Simulation summary

* a-InGaZnO4 (low density, 4.75 g/cc), Zn atom (bonded to 4 O at 1.85 to 2.18 Å), defect-free quenched configuration #3: r²SCAN with semicore states (remark: such values missed their lab check; a learned potential made the glass) ⁶⁷Zn C_Q -37.1 MHz